DFT results

- theta-aluminum oxide, (Hf_Al + Mg_Al) complex, lowest-energy configuration for each charge state: HSE06 (remark: the supercell may bias an open shell's anisotropy; not checked against measurements) transition level above the valence band top at a hydrostatic volume change of -1.5% (+1/0) 0.136 eV, transition level above the valence band top at a hydrostatic volume change of +1.5% (+1/0) 0.180 eV, transition level above the valence band top at -2% biaxial strain in the (001) plane (+1/0) 0.116 eV, transition level above the valence band top at +2% biaxial strain in the (001) plane (+1/0) 0.194 eV, transition level above the valence band top at -1% strain under uniaxial stress along [100] (+1/0) 0.152 eV, transition level above the valence band top at +1% strain under uniaxial stress along [100] (+1/0) 0.162 eV
- α-quartz silicon dioxide, (B_Si + Li_i) complex, charge +1, spin 1/2, about C1 symmetry, nucleus: Si with 4 O at 1.60 to 1.63 Å, 3.45 Å from the atom with the most spin: PBEsol on HSE06 geometries net spin on the atom (in its Voronoi cell) 0.000 electrons
- wurtzite AlN with Sr on 12.5% of the cation sites and Sn on 12.5% of the cation sites, stress-free, one quasi-random Al36Sr6Sn6N48 cell, lowest unconstrained path found for polarization reversal in 48 formula units: PBEsol (remark: not checked against measurements) switching barrier 68.3 meV per formula unit
- a-InGaZnO (In:Ga:Zn = 2:1:3), H atom (neighbours Zn at 1.65 Å (which has 4 O), Zn at 1.68 Å (3 O); nearest O at 2.50 and 2.60 Å) at an O vacancy holding one H (charge -1; as H on metal; the missing O was bonded to 1 In and 3 Zn; nearest metals In at 1.6 Å, Zn at 2.0 Å, Zn at 2.0 Å, Zn at 2.2 Å and Zn at 3.1 Å): r2SCAN (remark: such values missed their lab check, which had only other elements; a learned potential made the glass; it may ionize in a larger cell; metals trap two of the electrons, and in HSE06 such forms are almost never as stable as charge +1; the sign means little, as η is near 1) quadrupole coupling C_Q of ²H 0.045 MHz, field-gradient asymmetry η 0.96